DFT results

Compound, Symmetry, Case, Functional, Remark, Result
InGaZnO4, P2/m, "In-site W (WIn), cations ordered, In site, first shell of 6 O with mean distance 2.19 Å, m_tot = 1 μB at q = +2 and 2 μB at q = +1", r²SCAN, "one charge would lose its carrier to a band; from an extrapolated curve; such barriers missed their lab check, and real ones can be far lower", "classical electron trapping barrier from configuration-coordinate potential energy curves, defect charge +2 before capture 0.20 eV; Marcus electron-capture barrier, q = +2 0.19 eV; Marcus-theory energy barrier to hole capture, initial charge +1 0.33 eV"
GaN, -, "Sc–vacancy complex (ScGa–VN), overall spin moment 0 μB when the defect charge is +3, 1 μB when it is +2, metastable arrangement when it is +2", r²SCAN, "the pair isn't bound at some charges; one vibration describes it poorly; one charge would lose its carrier to a band; such barriers missed their lab check, and real ones can be far lower", "classical electron trapping barrier from configuration-coordinate potential energy curves, defect charge +3 before capture 2.10 eV; Marcus electron-capture barrier, q = +3 0.81 eV; height of the crossing point above the initial-state minimum in the configuration coordinate diagram, hole capture at q = +2 0.49 eV; Marcus-theory energy barrier to hole capture, initial charge +2 0.34 eV"